DFT-PBEsol predicts that tetragonal LaCo₂In₂B (space group P4/mmm, No. 123) has an atomic volume of 16.8 A^3/atom.
vdW-DF3-opt2 predicts that monoclinic Sr₂Ca₂SiGeO₈ (space group C2, No. 5) has an atomic volume of 14.4 A^3/atom.